## sodium niobate (space group R3c, rhombohedral), (11-20) facet, t_film = 5.4 Å
PET-OMat-S (machine-learned potential) results
surface energy: 0.60 J/m2

## NaInO2 (space group R-3m), (10-10) surface, 5.7 Å film
DFT (PBE) results
surface energy: 1.43 J/m2

## TiVC2 (space group P4/mmm, tetragonal), (110) facet, t_film = 8.4 Å
DFT (LDA) results
remark: doubtful: it includes the strain energy of another functional's geometry
surface energy: 1.85 J/m2

## GeSn2N4 (space group P21/m, monoclinic), (010) facet, t_film = 5.0 Å
SevenNet-l3i5 (machine-learned potential) results
surface energy: 1.52 J/m2

## IrPtGe2 (space group Pmn21, orthorhombic), (010) facet, t_film = 11.0 Å
DFT (PBEsol) results
surface energy: 2.21 J/m2

## ZrTiSi2 (space group Pmc21, orthorhombic), (010) facet, t_film = 10.3 Å
PET-OMat-S (machine-learned potential) results
surface energy: 2.13 J/m2

## zincblende hafnium carbide, (110) facet, t_film = 10.7 Å
MACE-MPA-0+D3(BJ) (machine-learned potential) results
surface energy: 2.27 J/m2
measured: HfC (phase not stated): mean surface energy = 1.825 J/m² (1773 K, multiphase equilibrium)

## InGaAsSb (space group R3m), (11-20) surface, 6.6 Å film
PET-OMat-S (machine-learned potential) results
surface energy: 0.34 J/m2

## C49 titanium disilicide (space group Cmcm, orthorhombic), (001) facet, t_film = 3.6 Å
DFT (PBEsol) results
surface energy: 1.96 J/m2

## InGa2As3 (space group I-4m2, tetragonal), (100) facet, t_film = 8.3 Å
rVV10 results
surface energy: 0.66 J/m2

## Mg3Au (space group P63/mmc, hexagonal), (0001) facet, t_film = 4.3 Å
DFT (PBE) results
surface energy: 0.82 J/m2

## Al5P2As2Sb (space group Imm2, orthorhombic), (010) facet, t_film = 8.1 Å
DFT (r2SCAN) results
surface energy: 0.83 J/m2